Formula  Space group  Case  Functional  Remark  Result  observed
hexagonal BiAg<sub>2</sub>Au  P-6m2  -  PBEsol+D3(BJ)  -  density of states within about 0.2 eV of the Fermi level 0.312 states/eV per atom  -
Hg  P6/mmm  +1.6% uniaxial strain along [0001]  WC  doubtful  density of states within about 0.2 eV of the Fermi level 0.188 states/eV per atom  -
rhombohedral MoCrCSi  R3m  -  LAK  -  density of states within about 0.2 eV of the Fermi level 0.769 states/eV per atom; mean Fermi velocity 3.182 10⁵ m/s  -
orthorhombic MoTi<sub>3</sub>Si<sub>4</sub>  Pmmm  biaxially strained by -0.75% in the (010) plane  DFT (r2SCAN)  -  density of states within about 0.2 eV of the Fermi level 0.546 states/eV per atom; energy relative to the unstrained cell 1.654 meV/atom; mean in-plane stress, positive in tension -2.431 GPa  -
hexagonal Co<sub>3</sub>LuB<sub>2</sub>  P6/mmm  with the lattice vectors of LuOs<sub>3</sub>B<sub>2</sub>  PW91  -  density of states within about 0.2 eV of the Fermi level 0.551 states/eV per atom; spin polarisation near the Fermi level -2.31 %; largest spin moment on one atom 0.239 μB  -
tetragonal Pd<sub>2</sub>B  I4/mcm  -  DFT-PBEsol  -  density of states within about 0.2 eV of the Fermi level 0.390 states/eV per atom  -
rhombohedral AlNiIrRu  R3m  -  DFT-PBE  -  density of states within about 0.2 eV of the Fermi level 1.179 states/eV per atom  -
In3AlN2Sb2  Cmm2  -  revTPSS  -  density of states within about 0.2 eV of the Fermi level 0.267 states/eV per atom  -
NiAs-type CuSn  -  [0001] axis strained uniaxially by +0.5%  DFT-PBEsol  -  density of states within about 0.2 eV of the Fermi level 0.315 states/eV per atom; mean Fermi velocity 11.26 10⁵ m/s; energy relative to the unstrained cell 0.255 meV/atom; uniaxial stress, positive in tension 0.785 GPa  -
isoferroplatinum (Pt<sub>3</sub>Fe)  -  -  DFT-PBE  not the ground state  density of states within about 0.2 eV of the Fermi level 1.097 states/eV per atom; spin polarisation near the Fermi level -38.62 %; shear modulus (Hill average) 87.58 GPa; Young's modulus (Hill average) 232.9 GPa; elastic constant C11 316.6 GPa; elastic constant C12 183.9 GPa  -
monoclinic ordered Sn<sub>0.4</sub>Ge<sub>0.6</sub>  Cm  biaxially strained by +1.5% in the (001) plane  DFT-PBEsol  -  density of states within about 0.2 eV of the Fermi level 0.062 states/eV per atom; energy relative to the unstrained cell 3.614 meV/atom; mean in-plane stress, positive in tension 1.462 GPa  -
RuCo2Si6  Immm  at 10 GPa  DFT (r2SCAN)  -  density of states within about 0.2 eV of the Fermi level 0.391 states/eV per atom  -
rhombohedral Sn<sub>4</sub>C<sub>3</sub>Ge  R3m  ε<sub>biax</sub> = +2.4% in the (0001) plane, all other strains zero  DFT (LDA)  -  density of states within about 0.2 eV of the Fermi level 0.121 states/eV per atom; mean in-plane stress, positive in tension 5.131 GPa  -
HfVO4  P4/mmm  at 3 GPa  DFT-PBEsol  -  density of states within about 0.2 eV of the Fermi level 0.353 states/eV per atom; spin polarisation near the Fermi level 100 %; largest spin moment on one atom 1.074 μB  -
hcp Ag  P63/mmc  +1.5% biaxial strain in the (0001) plane  DFT-PBE  -  density of states within about 0.2 eV of the Fermi level 0.288 states/eV per atom; mean Fermi velocity 12.93 10⁵ m/s  -
monoclinic ordered W<sub>0.5</sub>Mo<sub>0.5</sub>Si<sub>2</sub>  C2/m  [100] axis strained uniaxially by +2%  rev-vdW-DF2  doubtful: the average over energy may be far from the value at the Fermi level itself, and can even change the other way  density of states within about 0.2 eV of the Fermi level 0.101 states/eV per atom  -
CrNb2CN2  Immm  -  DFT-PBEsol  -  density of states within about 0.2 eV of the Fermi level 0.488 states/eV per atom; spin polarisation near the Fermi level 9.12 %; largest spin moment on one atom 1.819 μB  -
cubic Te  Pm-3m  starting from the R-3m structure  rVV10  -  density of states within about 0.2 eV of the Fermi level 0.601 states/eV per atom; mean Fermi velocity 15.31 10⁵ m/s; energy relative to the C2/m structure 0.00 meV/atom  -
GeSn2C2  R3m  -  rev-vdW-DF2  -  density of states within about 0.2 eV of the Fermi level 0.218 states/eV per atom  -
tetragonal BiSb  P4/mmm  Pm before optimization  DFT-PBEsol  -  density of states within about 0.2 eV of the Fermi level 0.562 states/eV per atom; energy relative to the P4/mmm structure 0.00 meV/atom  -
face-centered cubic Au  -  -  DFT-PBEsol  -  density of states within about 0.2 eV of the Fermi level 0.284 states/eV per atom; mean Fermi velocity 13.35 10⁵ m/s; shear modulus (Hill average) 23.89 GPa; Young's modulus (Hill average) 68.58 GPa; elastic constant C11 194.3 GPa; elastic constant C12 167.8 GPa  shear modulus 28 GPa (fcc, polycrystal), Young's modulus 79 GPa (annealed), C11 187 GPa (single crystal, 298 K), C12 163.1 GPa (fcc, 298 K)
rhombohedral Ta<sub>2</sub>Ti<sub>2</sub>ZrN<sub>5</sub>  R3m  -  DFT-PBEsol  -  density of states within about 0.2 eV of the Fermi level 0.410 states/eV per atom  -
hexagonal YLa  P-6m2  4 GPa  DFT-PBE  -  density of states within about 0.2 eV of the Fermi level 1.660 states/eV per atom  -
orthorhombic PtSi  Pnma  -0.8% uniaxial strain along [001]  DFT-PBE  -  density of states within about 0.2 eV of the Fermi level 0.238 states/eV per atom; energy relative to the unstrained cell 0.566 meV/atom; uniaxial stress, positive in tension -1.459 GPa  -